Simulation summary

| Formula | System | Theory | Remark | Result |
|---|---|---|---|---|
| adlayer of Me-amd on Sc/Si-terminated ScSi(010) (axes c < a < b) | 1.16 nm² cell, Me-amd: N,N'-dimethylacetamidinate | r2SCAN+rVV10//rev-vdW-DF2 | not checked against measurements; a forced packing, past saturation | mean formation energy per adsorbate (4.3 per nm², against CH4(g), NH3(g) and H2(g)) 3.35 eV |
| an adlayer of MeCp on Rh(111) | 1.01 nm² cell | RPBE//rev-vdW-DF2 | not checked against measurements; a forced packing, past saturation | mean formation energy per adsorbate (4.0 per nm², against CH4(g) and H2(g)) 7.96 eV |
| adlayer of TiCp on Si-terminated C54-TiSi2(111) | surface cell area 1.36 nm² | rev-vdW-DF2 | not checked against measurements | mean formation energy per adsorbate (0.7 per nm², against Ti(s), CH4(g) and H2(g)) 3.11 eV; mean formation energy per adsorbate (1.5 per nm², against Ti(s), CH4(g) and H2(g)) 3.10 eV; mean formation energy per adsorbate (2.2 per nm², against Ti(s), CH4(g) and H2(g)) 3.18 eV; mean formation energy per adsorbate (2.9 per nm², against Ti(s), CH4(g) and H2(g)) 3.21 eV; mean formation energy per adsorbate (4.4 per nm², against Ti(s), CH4(g) and H2(g)) 4.13 eV |
| an adlayer of acac on Co/Si-terminated CoSi(100) | 1.56 nm² cell, acac: acetylacetonate | RPBE//rev-vdW-DF2 | not checked against measurements | mean formation energy per adsorbate (0.6 per nm², against CH4(g), H2O(g) and H2(g)) 5.96 eV; mean formation energy per adsorbate (1.3 per nm², against CH4(g), H2O(g) and H2(g)) 5.96 eV; mean formation energy per adsorbate (1.9 per nm², against CH4(g), H2O(g) and H2(g)) 6.17 eV; mean formation energy per adsorbate (2.6 per nm², against CH4(g), H2O(g) and H2(g)) 6.30 eV; mean formation energy per adsorbate (3.2 per nm², against CH4(g), H2O(g) and H2(g)) 6.45 eV; mean formation energy per adsorbate (3.8 per nm², against CH4(g), H2O(g) and H2(g)) 6.94 eV |